An ordered monolayer of C6H6O (R-OH → RO* + H*, R = phenyl, H* on a surface anion) on clean α-Al<sub>2</sub>O<sub>3</sub>(1-102) surface (grafting density 4.11 molecules/nm², 2 per simulation cell) was studied in optB88-vdW on rev-vdW-DF2 geometries (remark: not checked against measurements), where its SAM formation energy per molecule vs the unfunctionalized surface and gas-phase precursor (negative if exothermic) equals -2.31 eV.
An ordered monolayer of the carboxylic acid C12H24O2 (R-COOH → RCOO* + H*, R = undecyl, H* on a surface anion) on uncoated rutile-phase SnO<sub>2</sub>(110) (grafting density 4.66 molecules/nm², 2 per simulation cell) was studied in r²SCAN+rVV10 on rev-vdW-DF2 geometries (remark: not checked against measurements; sensitive to the slab's thickness; not every molecule is bonded to the surface; protons moved, so the layer isn't quite the equation's product), where its SAM formation energy per molecule vs the unfunctionalized surface and gas-phase precursor (negative if exothermic) equals -2.87 eV.
An ordered monolayer of the thiol C10H5F17S (R-SH → RS* + H*, R = 1H,1H,2H,2H-perfluorodecyl, H* on a surface anion) on bare m-ZrO<sub>2</sub>(001) surface (grafting density 3.73 molecules/nm², 1 per simulation cell) was studied in r²SCAN+rVV10 on rev-vdW-DF2 geometries (remark: not checked against measurements; the surface may rebuild to a lower form), where its SAM formation energy per molecule vs the unfunctionalized surface and gas-phase precursor (negative if exothermic) equals -2.48 eV.